DFT results

- In₇AlAs₅Sb₃ (Pm), Sn-on-As substitution (site 1 of 5), 1 in 10: DFT-PBEsol calculated HOMO-LUMO energy gap ΔEHL 0.000 eV
- Sc₇AlN₈ (P2/m), neutral N vacancy (site 1 of 4), 32-atom cell: DFT-HSE06 calculated HOMO-LUMO energy gap ΔEHL 0.000 eV
- LaScNiS₃ (P2₁/m): r²SCAN+rVV10 calculated HOMO-LUMO energy gap ΔEHL 0.000 eV
- RbSO2H (C2/m), N substituting for O (site 2 of 3), 1 in 16: DFT-HSE06 calculated HOMO-LUMO energy gap ΔEHL 2.181 eV, net magnetic moment of the simulation cell (spin only) 1 μB, maximum atom-resolved spin moment 0.473 μB
- Ag₄Zn₂Sn₂S₂Te₅I (P1), middle pair: MS0 calculated HOMO-LUMO energy gap ΔEHL 0.116 eV
- SrCdSbBr (R-3m), neutral Cd self-interstitial, 32-atom cell: HSE06+D3(BJ) calculated HOMO-LUMO energy gap ΔEHL 0.000 eV
- cubic perovskite BaSnO₃, Cu-on-Sn substitution, 1 in 7: DFT-HSE06 calculated HOMO-LUMO energy gap ΔEHL 0.000 eV, net magnetic moment of the simulation cell (spin only) 1 μB, maximum atom-resolved spin moment 0.950 μB
- In₂Al₄As₃Sb₃ (P3m1), Sn-on-Sb substitution (site 3 of 3), 1 in 12: DFT-HSE06 calculated HOMO-LUMO energy gap ΔEHL 0.000 eV
- In₂Ge₂O₇ (I4₁/amd), Mo-on-In substitution, 1 in 8: DFT-HSE06 calculated HOMO-LUMO energy gap ΔEHL 1.338 eV, net magnetic moment of the simulation cell (spin only) 3 μB, maximum atom-resolved spin moment 2.587 μB
- Ag₂Te₃Mo₃O₁₆ (C2), neutral O vacancy (site 6 of 8), 24-atom cell: DD-r²SCANH calculated HOMO-LUMO energy gap ΔEHL 2.775 eV, net magnetic moment of the simulation cell (spin only) 2 μB, maximum atom-resolved spin moment 0.876 μB
- InAl₅P₃Sb₃ (P3m1), Pb-on-In substitution, 1 in 4: DFT-PBEsol calculated HOMO-LUMO energy gap ΔEHL 0.000 eV
- Hg3SeTe2 (P3m1): r²SCAN+D3(BJ)-ATM calculated HOMO-LUMO energy gap ΔEHL 0.000 eV
- In4NP2As (Pm), Se substituting for As, 1 in 4: DFT-HSE06 calculated HOMO-LUMO energy gap ΔEHL 0.000 eV
- chalcopyrite CdSiAs₂, Rh-on-Si substitution, 1 in 8: DFT-r2SCAN calculated HOMO-LUMO energy gap ΔEHL 0.000 eV
- MgCd₃Te₄ (Cm), Ga-on-Cd substitution (site 2 of 3), 1 in 12: PBE0 calculated HOMO-LUMO energy gap ΔEHL 0.000 eV
- Ru4Al7Sb (P-1), close pair: DFT-HSE06 calculated HOMO-LUMO energy gap ΔEHL 0.000 eV
- In₈N₃As₅ (Pmm2): DFT-HSE06 calculated HOMO-LUMO energy gap ΔEHL 0.124 eV
- Ag3AsS4 (Pmn21), Ta substituting for Ag (site 2 of 2), 1 in 12: HISS calculated HOMO-LUMO energy gap ΔEHL 0.919 eV
- CdZn₅O₆ (Cm), N-on-O substitution (site 5 of 6), 8.33% N: TPSSh (remark: doubtful: the run may have ended in a false, metastable or unconverged electronic or spin state) calculated HOMO-LUMO energy gap ΔEHL 0.000 eV
- Pb2SnS2Se (Pm), P substituting for S (site 4 of 4), 1 in 8: DFT-HSE06 calculated HOMO-LUMO energy gap ΔEHL 0.000 eV
- Hg₇ZnTe₈ (Pm), As-on-Te substitution (site 4 of 8), 1 in 16: DFT-r2SCAN calculated HOMO-LUMO energy gap ΔEHL 0.000 eV
- SO₃ (P2₁/c), Pd-on-S substitution, 1 in 8: DD-r²SCANH calculated HOMO-LUMO energy gap ΔEHL 4.453 eV
- BaTaRhO₆ (P312), Cl-on-O substitution, 16.7% Cl: HISS calculated HOMO-LUMO energy gap ΔEHL 2.770 eV, net magnetic moment of the simulation cell (spin only) 1 μB, maximum atom-resolved spin moment 0.632 μB
- Mg2SnGeN4 (Pmn21), Au substituting for Mg, 1 in 8: DD-RSH-CAM calculated HOMO-LUMO energy gap ΔEHL 1.887 eV, net magnetic moment of the simulation cell (spin only) 1 μB, maximum atom-resolved spin moment 0.320 μB